First-principles data

Crystal	Space group	Functional	Result
BiTiRuO₆	No. 149	r²SCAN	bulk modulus 149 GPa
LaMg₃(CN₂)₂F₅	No. 8	HSE	energy of formation -2.11 eV/atom
Ag₃TeS	No. 2	G0W0@HSE06 with spin-orbit coupling	inversion energy by G0W0 (negative if inverted) -0.19 eV; margin of the class by G0W0 0.03 eV
ScIr₂Sn₂	No. 59	ab initio molecular dynamics (r2SCAN, at a learned potential's melting point)	volume of the crystal at the calculated melting point, by ab initio dynamics 20.14 Å³ per atom